First-principles data

oxygen-deficient antipolar Pbca ZrO₂ with cation fractions of 6.25% Al and 6.25% Sc compensated by vacancies at 3.12% of the oxygen positions, stress-free, one quasi-random Zr28Al2Sc2O62 cell; LDA (remark: not checked against measurements); shortest edge of the pseudocubic cell 4.988 Å; middle edge of the pseudocubic cell 5.015 Å; longest edge of the pseudocubic cell 5.149 Å
amorphous InGaZnO4 of low density (5.53 g/cm³), O atom (bonded to 3 In and 1 Zn; 2.91 Å from the defect) at an O vacancy holding one H (charge -1; as H on metal; the missing O was bonded to 3 In and 1 Ga; nearest metals Zn at 1.4 Å, In at 1.8 Å, In at 2.3 Å, Ga at 3.0 Å and Ga at 3.5 Å); r²SCAN (remark: not checked against measurements; a learned potential made the glass; metals trap two of the electrons, and in HSE06 such forms are almost never as stable as charge +1; includes a lasting rearrangement of the glass; without the cell's charged background, about 0.2 eV higher per unit of positive charge; with the core hole its sign may differ); initial-state O 1s binding-energy shift (relative to its element's mean in the defect-free film) 0.23 eV; initial-state O 1s binding-energy shift (relative to the same atom without the defect) 0.26 eV
amorphous Ga-Zn oxide (Ga:Zn = 1:1), Zn atom (bonded to 5 O at 1.94 to 2.33 Å), defect-free, quenched sample 2; HSE06 on r2SCAN geometries (remark: such values missed their lab check; a learned potential made the glass); quadrupole coupling C_Q of ⁶⁷Zn 35.1 MHz
cubic boron monoarsenide in F4̄3m, H in an interstitial position (Hᵢ), neutral, 1 unpaired electron; r2SCAN + T-matrix and Boltzmann transport (remark: this method missed its lab check; leaves out scattering by the defect's spin or reorientation; rough, as an atom is too loosely held to be harmonic); lattice thermal conductivity at 300 K (1e17 defects/cm³) 1430 W/(m K); lattice thermal conductivity at 300 K (1e18 defects/cm³) 1270 W/(m K); lattice thermal conductivity at 300 K (1e19 defects/cm³) 673 W/(m K); lattice thermal conductivity at 300 K (1e20 defects/cm³) 195 W/(m K); lattice thermal conductivity at 300 K (1e21 defects/cm³) 65.0 W/(m K)